Compound & Space group & Method & Remark & Highest phonon wavenumber at q = 0 (without LO–TO splitting) [cm^-1] \\
\hline
Li2ThBr2I4 & C2/m & DFT (r2SCAN) & without LO-TO splitting & 276 \\
orthorhombic AgNCO & Cmcm & rev-vdW-DF2 & doubtful: it relaxed to a cell whose proportions differ from the given one's by over 8%; without LO-TO splitting & 2151 \\